Simulation summary

LaAg2Al2 in P4/nmm
functional: r2SCAN
density ρ: 6.36 g/cm³
E_compound − E_competing phases: 25 meV per atom
cohesion energy: 3.75 eV atom⁻¹
density of states at the Fermi level: 0.61 per eV per atom

Cu4Al7SbO16 in P2/m
functional: r2SCAN+U
density ρ: 4.94 g/cm³
E_compound − E_competing phases: 88 meV per atom
density of states at the Fermi level: 0.24 per eV per atom

wurtzite GaN, non-spin-polarized
functional: r2SCAN
density ρ: 6.11 g/cm³
cohesion energy: 4.47 eV atom⁻¹
experiment: GaN (P63mc): density = 6.15 g/cm³ (298 K), cohesive energy = 4.48 eV per atom (printed per chemical bond, four bonds per atom pair)

KNdGeS4 in P2_1
functional: r2SCAN
density ρ: 3.43 g/cm³
E_compound − E_competing phases: -35 meV per atom

Mg3Ta2O8 in R-3m
functional: r2SCAN
density ρ: 6.01 g/cm³
E_compound − E_competing phases: 113 meV per atom
cohesion energy: 6.36 eV atom⁻¹

TaRu6Ga5 in Cmmm
functional: r2SCAN
density ρ: 11.37 g/cm³
E_compound − E_competing phases: -3 meV per atom
cohesion energy: 5.45 eV atom⁻¹
density of states at the Fermi level: 0.66 per eV per atom

Ba2ZnGa in P21/m
functional: r2SCAN
density ρ: 4.94 g/cm³
E_compound − E_competing phases: 6 meV per atom
cohesion energy: 2.43 eV atom⁻¹
density of states at the Fermi level: 0.71 per eV per atom

Ba2TmInSe5 in Cmc2_1
functional: r2SCAN+rVV10
density ρ: 5.99 g/cm³
E_compound − E_competing phases: -6 meV per atom

CaNiAl2 in Cmcm
functional: r2SCAN
density ρ: 3.40 g/cm³
E_compound − E_competing phases: -18 meV per atom
cohesion energy: 3.98 eV atom⁻¹
density of states at the Fermi level: 0.45 per eV per atom

Sc14Zr21N28S in R-3, non-spin-polarized
functional: r2SCAN
density ρ: 5.86 g/cm³
cohesion energy: 6.74 eV atom⁻¹
density of states at the Fermi level: 0.39 per eV per atom

ordered Hg0.25Cd0.75O in Pmn2_1
functional: r2SCAN
density ρ: 7.53 g/cm³
E_compound − E_competing phases: 113 meV per atom
cohesion energy: 2.82 eV atom⁻¹

ScZr30Sn18Si5 in R-3m, non-spin-polarized
functional: r2SCAN
density ρ: 7.25 g/cm³
cohesion energy: 5.47 eV atom⁻¹
density of states at the Fermi level: 0.581 per eV per atom

alpha-SnSe in Pnma
functional: r2SCAN+rVV10
density ρ: 6.04 g/cm³
E_compound − E_competing phases: -91 meV per atom
cohesion energy: 3.56 eV atom⁻¹
experiment: density = 6.18 g/cm³ (orthorhombic distorted rock salt, 300 K), cohesive energy = 619 kJ/mol (heats of formation)

Ba2Zn2(PO4)2(TeO3) in P2_1/c
functional: r2SCAN
density ρ: 4.79 g/cm³
E_compound − E_competing phases: -7 meV per atom
cohesion energy: 5.05 eV atom⁻¹

Ag2CdSnTe2Se2 in C2
functional: r2SCAN+rVV10
density ρ: 5.88 g/cm³
E_compound − E_competing phases: 42 meV per atom
cohesion energy: 2.99 eV atom⁻¹

Gd3Hg5 in Cmcm
functional: r2SCAN
density ρ: 12.20 g/cm³
E_compound − E_competing phases: 1 meV per atom
cohesion energy: 2.30 eV atom⁻¹
density of states at the Fermi level: 0.53 per eV per atom

Gd8CoAl7O24 in P-1
functional: r2SCAN
density ρ: 7.56 g/cm³
E_compound − E_competing phases: 1 meV per atom
cohesion energy: 6.70 eV atom⁻¹

Ti6CoAs2 in P-62m
functional: r2SCAN
density ρ: 5.91 g/cm³
E_compound − E_competing phases: 13 meV per atom
cohesion energy: 5.00 eV atom⁻¹
density of states at the Fermi level: 0.58 per eV per atom

NiCu5 in P-3m1
functional: r2SCAN
density ρ: 9.27 g/cm³
E_compound − E_competing phases: 11 meV per atom
cohesion energy: 4.01 eV atom⁻¹
density of states at the Fermi level: 0.40 per eV per atom

NbHTe2 in P6_3/mmc
functional: r2SCAN+rVV10
density ρ: 6.91 g/cm³
E_compound − E_competing phases: 6 meV per atom
cohesion energy: 4.08 eV atom⁻¹

Sr3Ni4Cu2P6 in Immm
functional: r2SCAN
density ρ: 5.41 g/cm³
E_compound − E_competing phases: 45 meV per atom
cohesion energy: 4.25 eV atom⁻¹
density of states at the Fermi level: 0.50 per eV per atom

Zr16H in P3m1, non-spin-polarized
functional: r2SCAN
density ρ: 6.39 g/cm³
cohesion energy: 5.51 eV atom⁻¹
density of states at the Fermi level: 0.857 per eV per atom

LaMn2P2 in I4/mmm
functional: r2SCAN
density ρ: 5.57 g/cm³
E_compound − E_competing phases: 9 meV per atom
cohesion energy: 4.48 eV atom⁻¹
density of states at the Fermi level: 0.45 per eV per atom

Rh2PtSn4 in C2/m
functional: r2SCAN
density ρ: 10.35 g/cm³
E_compound − E_competing phases: 43 meV per atom
cohesion energy: 4.68 eV atom⁻¹
density of states at the Fermi level: 0.45 per eV per atom

RbK3Li12Si4O16 in I4/m
functional: r2SCAN
density ρ: 2.76 g/cm³
E_compound − E_competing phases: 7 meV per atom
cohesion energy: 4.89 eV atom⁻¹

trirutile Ta2VO6
functional: r2SCAN
density ρ: 8.15 g/cm³
E_compound − E_competing phases: -46 meV per atom
cohesion energy: 7.15 eV atom⁻¹

Cd5TeSe4 in P3m1
functional: r2SCAN+rVV10
density ρ: 5.64 g/cm³
E_compound − E_competing phases: 12 meV per atom
cohesion energy: 2.67 eV atom⁻¹

CrAl7 in Fm-3m, non-spin-polarized
functional: r2SCAN
density ρ: 3.33 g/cm³
cohesion energy: 3.50 eV atom⁻¹
density of states at the Fermi level: 0.965 per eV per atom
experiment: CrAl7 (orthorhombic): density = 3.027 g/cm³ (X-ray)

La3Ni3Zn in Cmcm
functional: r2SCAN+rVV10
density ρ: 7.56 g/cm³
E_compound − E_competing phases: -2 meV per atom
cohesion energy: 4.45 eV atom⁻¹
density of states at the Fermi level: 0.74 per eV per atom

Cd31TiO16Te16 in C2
functional: r2SCAN
density ρ: 6.36 g/cm³
E_compound − E_competing phases: 173 meV per atom
cohesion energy: 2.69 eV atom⁻¹
density of states at the Fermi level: 0.04 per eV per atom

β-MoGe2 in I4/mmm
functional: r2SCAN
density ρ: 8.88 g/cm³
E_compound − E_competing phases: 47 meV per atom
cohesion energy: 4.56 eV atom⁻¹
density of states at the Fermi level: 0.12 per eV per atom
experiment: density = 8.91 g/cm³ (β, MoSi2 type, calculated from X-ray cell)

SrLaAuS3 in Cmcm
functional: r2SCAN+rVV10
density ρ: 5.93 g/cm³
E_compound − E_competing phases: 88 meV per atom
cohesion energy: 5.04 eV atom⁻¹